DFT results

Ag5Al3 in C2/m, neutral silver-site vacancy (site 3 of 3), 24-atom supercell; HSE06; DOS within ~0.4 eV of EF: 0.223 states/eV per atom